DFT results

Calculations on a sheet of InS (isotropic in-plane strain of +1%) with DFT-r2SCAN yield a hole eff. mass (directional harmonic avg.) of 0.518 m_0.
Calculations on CoNi2Si6 (Immm) (-3% uniaxial strain along [100]) with DFT-PBEsol yield a DOS within ~0.2 eV of EF of 0.143 states/eV per atom, a strain energy of 8.364 meV per atom and an axial stress under uniaxial loading (tensile positive) of -7.048 GPa.